[DFT-HSE06] Ge3≡Ge• center near the Ge(001)/nitrided GeO2 interface, 0.9 Å into the Ge from interface 1 (remark: one site in one model; one charge is only metastable; this method failed its lab check on Si and SiC): Et − Ev (+1/0), Ge = -0.44 eV, separation of the Ge conduction-band bottom from the +1/0 charge-state transition level, E_CBM − ε = 1.10 eV, trap energy ET − EV for the +1/0 transition, with respect to the a-GeO2 valence band = 3.07 eV, (+1/0) charge transition level below the CBM of amorphous GeO2 = 2.12 eV
[DFT-HSE06] germanium dangling bond with two Ge neighbors and one O neighbor, near the interface between Ge(001) and HfO2, 0.3 Å into the Ge from interface 2, the lower (001) face of Ge against HfO2 (remark: one site in one model; this method failed its lab check on Si and SiC): Et − Ev (0/-1), Ge = 0.03 eV, separation of the Ge conduction-band bottom from the 0/-1 charge-state transition level, E_CBM − ε = 0.64 eV, trap energy ET − EV for the 0/-1 transition, with respect to the a-HfO2 valence band = 1.82 eV, (0/-1) charge transition level below the CBM of amorphous HfO2 = 3.73 eV
[DFT-r2SCAN] Ge dangling bond (backed by two Ge and one O) with P in place of the Ge near the interface of Al2O3 on Ge(001), 0.8 Å into the Ge from interface 1, the upper (001) face of Ge against Al2O3 (remark: one site in one model; a metastable level in HSE06; the same calculation in HSE06 missed its lab check): Et − Ev (-1/-2), Ge = 0.18 eV